Simulation summary

[DFT (PBEsol)] monoclinic Ti8ZnSb2 in C2/m, no. 12, (110) face, 7.8 Å thick film: density of states within about 0.2 eV of the Fermi level = 1.329 states/eV per atom
[HSE06 hybrid DFT] hexagonal La6IrSn2 in P-62m, no. 189: density of states within about 0.2 eV of the Fermi level = 1.035 states/eV per atom
[HSE12s+SOC] monoclinic BaPtAuBiSb in P21/m, no. 11, (010) face, 9.6 Å thick film: density of states within about 0.2 eV of the Fermi level = 0.348 states/eV per atom
[HSE06 hybrid DFT] tetragonal La2IrRhB2N2 in P-4m2, no. 115, (001) face, 7.5 Å thick film: density of states within about 0.2 eV of the Fermi level = 0.224 states/eV per atom
[SG4] CaBi, (10-10) film, about 13 Å thick (remark: doubtful): density of states within about 0.2 eV of the Fermi level = 0.339 states/eV per atom
[r2SCAN meta-GGA] L12 Pt3In in Pm-3m, (111) surface, 9.2 Å film: density of states within about 0.2 eV of the Fermi level = 0.855 states/eV per atom
[HSE06 hybrid DFT] tetragonal YRhAu2 in I4/mmm, no. 139, (100) face, 4.0 Å thick film (remark: doubtful): density of states within about 0.2 eV of the Fermi level = 0.367 states/eV per atom
[HSE12s] monoclinic Sc3Pd7 in C2/m, no. 12, (100) face, 21.1 Å thick film: density of states within about 0.2 eV of the Fermi level = 0.283 states/eV per atom
[GAM] Fe2Co2Ge, film, in (0001) orientation,, around 12 Å in thickness, indices relative to the ordered structure's axes: density of states within about 0.2 eV of the Fermi level = 0.499 states/eV per atom, spin polarisation near the Fermi level = -22.16 %, largest spin moment on one atom = 3.064 μB
[HISS] monoclinic Ru2Rh3Pt4 in C2/m, no. 12, (100) face, 10.9 Å thick film: density of states within about 0.2 eV of the Fermi level = 0.764 states/eV per atom
[optB88-vdW] RuNi2Cu2Al5, film, in (110) orientation,, around 8 Å in thickness, indices relative to the ordered structure's axes: density of states within about 0.2 eV of the Fermi level = 0.412 states/eV per atom
[MS-B86bl] tetragonal VW in P4/nmm, no. 129: density of states within about 0.2 eV of the Fermi level = 0.867 states/eV per atom, mean Fermi velocity = 5.082 10⁵ m/s
[HSE06 hybrid DFT] Ca3RhIn3Ge2, film, in (10-10) orientation,, film thickness ~13 Å, plane indexed on the ordered lattice, Y replacing the outermost Ca atoms: density of states within about 0.2 eV of the Fermi level = 0.444 states/eV per atom
[HSE06 hybrid DFT] orthorhombic Ag2CuZn3 in Cmmm, no. 65, (010) face, 6.3 Å thick film: density of states within about 0.2 eV of the Fermi level = 0.359 states/eV per atom
[DFT-LDA] tetragonal LaYAgAl in P4mm, no. 99: density of states within about 0.2 eV of the Fermi level = 0.770 states/eV per atom, mean Fermi velocity = 3.011 10⁵ m/s
[HSE06 hybrid DFT] tetragonal SrLa3Zn2 in P4/mmm, no. 123, (101) face, 14.5 Å thick film: density of states within about 0.2 eV of the Fermi level = 0.844 states/eV per atom